barium praseodymium lutetium oxide (BaPr2Lu2O7) [P21] by r2SCAN, without spin-orbit coupling, at 300 K -> m*_DOS,e 6.21 m_0, hole DOS mass 3.07 m_0
Cd3SeTe2 [Cc] by r2SCAN+rVV10 -> m*_DOS,e 0.09 m_0, hole DOS mass 1.17 m_0, smallest splitting between the lowest and next conduction bands near the conduction band minimum 1.16 eV, electron effective mass in the lightest direction 0.10 m_0, heaviest principal electron mass 0.10 m_0, energy of the lowest opposite-spin conduction state above the conduction band minimum 0.00 eV
ordered Mg0.5Zn0.5O [I41/amd] by DFT (r2SCAN) -> m*_DOS,e 0.30 m_0, hole DOS mass 5.20 m_0, smallest splitting between the lowest and next conduction bands near the conduction band minimum 3.31 eV, electron effective mass in the lightest direction 0.30 m_0, heaviest principal electron mass 0.31 m_0, energy of the lowest opposite-spin conduction state above the conduction band minimum 0.00 eV
B6Mg4O13 [I-43m] by a calculation of effective masses (r2SCAN on HSE06's structure, without spin-orbit coupling) -> m*_DOS,e 0.62 m_0, hole DOS mass 19.44 m_0, average effective mass of holes 6.31 m_0, smallest splitting between the lowest and next conduction bands near the conduction band minimum 3.52 eV, electron effective mass in the lightest direction 0.63 m_0, heaviest principal electron mass 0.63 m_0